## BaAlBO4 (C2), (001) surface
DFT (r2SCAN) results
specific surface energy: 0.95 J/m²

## orthorhombic ZnGeN2 (Pna21), (010) surface
DFT (r2SCAN) results
specific surface energy: 1.87 J/m²

## YNiGe₂ (Cmcm), (111) surface, nonmagnetic calculation
DFT (r2SCAN) results
specific surface energy: 1.20 J/m²

## Zr4NbGa3 (I4/mcm), (310) surface
DFT (r2SCAN) results
specific surface energy: 1.98 J/m²

## CrB-type NbB (Cmcm), (001) surface
DFT (r2SCAN) results
specific surface energy: 3.32 J/m²

## La₃Sn (Pm3̄m), (111) surface
r2SCAN+rVV10 results
specific surface energy: 0.95 J/m²

## NiHfTe₂ (Cmce), (010) surface, nonmagnetic calculation
r2SCAN+rVV10 results
specific surface energy: 0.18 J/m²

## NbFeB (P6̄2m), (202̄1) surface
DFT (r2SCAN) results
specific surface energy: 3.16 J/m²

## YSb15Br48 (Cm), (021) surface
r2SCAN+rVV10 results
specific surface energy: 0.19 J/m²

## ScTi8Nb8Sb7O48 (P1), (1-10) surface
DFT (r2SCAN) results
specific surface energy: 0.83 J/m²

## PdV₄₇N₂₄ (Cm), (111) surface
DFT (r2SCAN) results
specific surface energy: 2.81 J/m²

## double perovskite Sr₂GdRuO₆, (111) surface
DFT (r2SCAN) results
specific surface energy: 1.19 J/m²

## Ca2Ni7P4 (Pmn21), (001) surface, no spin
DFT (r2SCAN) results
specific surface energy: 1.33 J/m²

## ZrAuGa₂ (P4/mmm), (111) surface
DFT (PBEsol) results
specific surface energy: 1.48 J/m²

## Sr₃Ga₂O₆ (R3c), (011̄2) surface
DFT (r2SCAN) results
specific surface energy: 1.00 J/m²

## SrAu₂In₂ (Pnma), (302) surface
DFT (r2SCAN) results
specific surface energy: 0.75 J/m²

## Co₄Pd₃ (R3̄m), (0001) surface, nonmagnetic calculation
DFT (r2SCAN) results
specific surface energy: 1.22 J/m²

## Mg₃SeS₂ (Cc), (331̄) surface
r2SCAN+rVV10 results
specific surface energy: 0.72 J/m²

## Zn3Cr3O8 (R-3m), (01-12) surface
r2SCAN+rVV10 results
specific surface energy: 1.59 J/m²

## Sr₂GaTaO₆ (I4/m), (110) surface
r2SCAN+rVV10 results
specific surface energy: 1.55 J/m²

## LaNi₄Zn₈ (I4/mmm), (100) surface, nonmagnetic calculation
DFT (r2SCAN) results
specific surface energy: 1.16 J/m²

## HfZr₂C₂ (Fddd), (100) surface
DFT (r2SCAN) results
specific surface energy: 1.95 J/m²

## CaRhAu (Imma), (110) surface
DFT (r2SCAN) results
specific surface energy: 1.19 J/m²

## Nb7Co6 (R-3m), (10-14) surface
DFT (r2SCAN) results
specific surface energy: 2.72 J/m²

## MnZrO₃ (R3c), (0001) surface
DFT (r2SCAN) results
specific surface energy: 1.47 J/m²

## Ba₂ZnSi₂O₇ (C2/c), (021) surface
DFT (r2SCAN) results
specific surface energy: 0.89 J/m²

## PrPd3Zn2 (P6/mmm), (20-21) surface
DFT (r2SCAN) results
specific surface energy: 1.30 J/m²

## CoNi₃Si₈ (Pm3̄m), (221) surface, nonmagnetic calculation
RPBE results
specific surface energy: 1.13 J/m²

## BaSr₇Al₁₂O₂₄Se₂ (R3m), (213̄1) surface
DFT (r2SCAN) results
specific surface energy: 1.33 J/m²

## Ta18AgGe11 (C2), (110) surface
DFT (r2SCAN) results
specific surface energy: 1.76 J/m²

## CsCl-type LaMg, (211) surface
DFT (r2SCAN) results
remark: perhaps lowered by a distortion
specific surface energy: 0.91 J/m²

## Li₃GdAs₂ (P3̄m1), (011̄3) surface
DFT (r2SCAN) results
specific surface energy: 0.77 J/m²